Computed values

r²SCAN run on Li1 O6 Pu2 Rb3 [C2/m] finished: hole effective mass along the b axis = 1.0 m0, effective mass of holes at 5° to the a-axis = 5.0 m0, effective mass of holes at 5° to the ab-plane normal = 28 m0
r2SCAN+U run on Al4 Cr2 O9 [P-3c1] finished: mh* (ab plane) = 6.9 m0, mh* (∥ c) = 9.3 m0
r2SCAN+rVV10 run on B2 O16 Pd1 S4 [P-1] finished: effective mass of holes at 2° to the a-axis = 13 m0
r2SCAN+rVV10 run on Br6 Cs2 Li2 Sn1 [C2/m] finished: hole effective mass at 4 degrees from the crystallographic c direction = 1.0 m0, hole effective mass along the b axis = 1.2 m0, hole effective mass at 4 degrees from the direction perpendicular to the bc plane = 9.3 m0
r2SCAN+rVV10 run on Al1 In1 Se2 [Cm] finished: effective mass of holes at 17° to the a-axis = 0.33 m0, effective mass of holes at 17° to the ab-plane normal = 0.80 m0, hole effective mass along the b axis = 1.2 m0
r2SCAN+rVV10 run on Al1 Cd1 Po1 Sb1 [R3m] finished: mh* (ab plane) = 0.30 m0, mh* (∥ c) = 1.2 m0
r2SCAN+rVV10 run on Br6 Ca2 Sn1 [P-31m] finished: mh* (ab plane) = 1.4 m0, mh* (∥ c) = 0.98 m0
r²SCAN run on In4 S9 Sb2 [P-3c1] finished: mh* (ab plane) = 2.4 m0, mh* (∥ c) = 0.62 m0